SiON wet-etch step in which H2F3⁻ cleaves the Si-O bond of the model cluster Si(NH2)3-OSiH3 in water, 3 further explicit waters, etchant at 1 mol/L, associative path
functional: ωB97M-V/SMD//B3LYP-D4
remark: this method missed its lab check; probably overstates the barrier, as another protonated group would leave first
ΔG‡(25 °C, largest rise from reactants or any earlier minimum, incl. off-path): 84.5 kJ/mol
log10 of the Eyring rate constant per bond (s⁻¹) at 25 °C and 1 M etchant: -2.0

Si2H6* → SiH3SiH2* + H* on a RuSi(110) slab (CsCl type, Ru/Si-terminated) with a preadsorbed Si coverage of 14.4 nm⁻², 0.97 nm² cell
functional: r2SCAN+rVV10//rev-vdW-DF2
remark: the same calculation in rev-vdW-DF2 missed its lab check on clean surfaces' barriers
E_a from the adsorbed reactant: 0.67 eV
transition-state energy relative to the gas-phase reactant: 0.32 eV

ferroelectric orthorhombic HfO2, complex formed by a zirconium substitutional on hafnium and an oxygen vacancy, charge +1, spin 1/2, on the O site with 3 Hf at a mean 2.10 Å, about C1 symmetry, nucleus: Hf with 6 O at 2.01 to 2.22 Å, 3.92 Å from the atom with the most spin
functional: DD-PBE0 on HSE06 geometries
remark: the electron may be partly the host's own; the isotropic part lacks core polarization
¹⁷⁷Hf isotropic hyperfine parameter a_iso: 50.0 MHz
¹⁷⁷Hf anisotropic hyperfine parameter b (A∥ = a + 2b): 7.20 MHz

formation of HCO* and OH* from HCOOH* on molybdenum (321) precovered with CO at an areal density of 9.0 × 10¹⁴ cm⁻², 1.11 nm² cell
functional: RPBE//rev-vdW-DF2
remark: the layer rearranges into a higher form than its reference, and a lower one may exist; the layer has a lower arrangement that the search missed; the barrier may be too high, as the path starts above the reactants' lowest state; the search may have missed a lower arrangement of the layer
reverse barrier height, E_b,rev, from products at infinite separation on the surface: 1.26 eV

bare Al(111), band of the Al-C stretch of C bonded to Al and O (one mode per cell) at the reacting site after the step Ru(dmbd)(CO)3 → Ru(dmbd)(CO)2* + CO* (dmbd = 2,3-dimethylbutadiene), 1.1 nm² cell
functional: r2SCAN+rVV10
remark: not checked against measurements; the product may have lower forms
infrared intensity I_⊥ (per cell, field perpendicular to the surface plane): 0.1 km/mol

gaseous Zr(NEt2)2, name: bis(diethylamido)zirconium
functional: G0W0@ωB97X-D3(BJ)//ωB97X-D3(BJ)
remark: not checked against measurements; a ground state's spin is unsure; spin-contaminated
binding energy of occupied level 7, counted from the highest, with levels of like energy grouped: 12.2 eV
binding energy of occupied level 8, counted from the highest, with levels of like energy grouped: 12.6 eV
binding energy of occupied level 9, counted from the highest, with levels of like energy grouped: 13.1 eV
binding energy of occupied level 10, counted from the highest, with levels of like energy grouped: 13.3 eV
binding energy of occupied level 11, counted from the highest, with levels of like energy grouped: 13.7 eV
binding energy of occupied level 12, counted from the highest, with levels of like energy grouped: 14.2 eV

anosovite-type N5Ta3, sodium substitutional on tantalum, on the 4c site with 6 N neighbours at a mean 2.08 Å
functional: r2SCAN with HSE06 band edges
remark: a charge may not be stable
zero-phonon line (ZPL) for hole capture at q = -1: 1.42 eV
lattice reorganization energy λ (h⁺ capture, initial q = -1): 0.70 eV
mean energy of the phonons coupled to hole capture by a centre of charge -1: 104 meV
classical activation energy for non-radiative capture of a hole by the defect with charge -1: 0.18 eV
spectral width of the emission at T = 300 K (h⁺ capture, initial q = -1): 0.65 eV

the reaction CO2* → CO* + O* on Rh(211) precovered with 7.5 O per nm², 1.07 nm² cell
functional: optB88-vdW//rev-vdW-DF2
remark: the same calculation in rev-vdW-DF2 missed its lab check on clean surfaces' barriers; the barrier may be too high, as the path starts above the reactants' lowest state; the layer rearranges into a higher form than its reference, and a lower one may exist; it binds differently on the clean surface
difference in gas-referenced transition-state energy between the covered and clean surfaces (covered − clean): 0.92 eV

clean silicon (111) surface with a 2×2 array of adatoms, reaction Si(SiH3)4(g) → Si(SiH3)3* + SiH3* (dissociative adsorption; Si(SiH3)3 goes to the Si adatom and SiH3 to the Si rest atom) at an adatom and the nearest rest atom (bare Si and bare Si), 1.54 nm² cell
functional: r2SCAN+rVV10
remark: this method missed its lab check on barriers
activation energy from the adsorbed state: 0.19 eV
E_TS − E(separated reactants): -0.39 eV
reverse barrier: 2.04 eV
overall barrier height, largest energy difference between any state and a later, higher one: 0.19 eV

amorphous In-Zn oxide (In:Zn = 5:1), O atom (bonded to 2 In and 2 Zn; 2.90 Å from the defect) at an O vacancy (charge +2; the missing O was bonded to 1 In and 2 Zn; nearest metals In at 2.2 Å, Zn at 2.3 Å, Zn at 2.5 Å, In at 3.2 Å and In at 3.7 Å)
functional: LAK on r2SCAN geometries
remark: such values missed their lab check; a learned potential made the glass
¹⁷O NMR quadrupolar coupling parameter C_Q: 2.62 MHz

Pca2₁ HfO2 with 6.25% Sn on the cation sites, (001) film at +2% biaxial strain, one quasi-random Hf30Sn2O64 cell, uniform polarization reversal with the polar and spacer layers swapping roles
functional: DFT-LDA
remark: not checked against measurements
ferroelectric switching barrier: 18.3 meV per formula unit
total energy change on polarization reversal with the dopant configuration frozen: 0.0 meV per formula unit
½ΔP on switching, c-axis component: 48.3 μC cm⁻²

AlSb (F-43m), interstitial Cu atom at an intrinsic stacking fault (ISF) on (111), charge +1
functional: r2SCAN (VASP)
remark: not checked against measurements; uncertain by about 0.005 eV from the potential step across the fault
minimum segregation energy over sites in the planar fault, for the side of the polar fault on which the defect has the lower energy, negative if bound to the fault: -0.074 eV

gas-phase formation of Si(CH3)3(OCH2CH3) and HCl from SiCl(CH3)3 and CH3CH2OH by protonolysis
functional: ωB97M-V//ωB97X-D3(BJ)
Eckart transmission coefficient for the highest-energy transition state at 100 °C: 1
Eckart transmission coefficient for the highest-energy transition state at 200 °C: 1
Eckart transmission coefficient for the highest-energy transition state at 300 °C: 1
Eckart transmission coefficient for the highest-energy transition state at 400 °C: 1

reaction Ir(cod)(Cp)* + O* → Ir(cyclo[CCH2CH2CHCHCH2CH2CH])(Cp)* + OH* on Ir(111) precovered with 7.4 O per nm², 1.61 nm² cell, cod: 1,5-cyclooctadiene
functional: harmonic transition-state theory on rev-vdW-DF2
remark: this method missed its lab check on clean surfaces' barriers; the barrier may be too high, as the path starts above the reactants' lowest state; may be too fast, as any rise to the separated fragments isn't counted
log10 of the forward rate constant in s⁻¹ at 200 °C, per site at unit coverages: -0.7
log10 of the forward rate constant in s⁻¹ at 300 °C, per site at unit coverages: 1.9
log10 of the forward rate constant in s⁻¹ at 400 °C, per site at unit coverages: 3.8

ZnInGaO4 (R3m), Sn on Ga's site, ordered model, charge +1, no free-carrier scattering, 1e20 defects/cm³
functional: HSE06 (partly with r2SCAN force constants) + T-matrix and Boltzmann transport
remark: the same calculation in r2SCAN missed its lab check on dopants that give free carriers; the real, disordered material conducts heat much less well
average phonon-defect relaxation rate 1/τ at 1.5 THz, mass mismatch only: 0.29 ns⁻¹

hexagonal La2O3, complex formed by a zirconium substitutional on lanthanum and an oxygen vacancy, charge -2, spin 3/2, on the O site with 4 La at a mean 2.39 Å, about C3v symmetry, nucleus: La with 7 O at 2.39 to 2.79 Å, 3.87 Å from the atom with the most spin, mean of 3 alike
functional: HSE
remark: hardly checked against measurements for such a metal; the orbital term is left out, and may be large; the isotropic part lacks core polarization
smallest-magnitude principal value of the ¹³⁹La hyperfine tensor: 0.52 MHz
¹³⁹La A-tensor principal component (intermediate in magnitude): 0.81 MHz
principal ¹³⁹La hyperfine coupling of largest magnitude: 2.62 MHz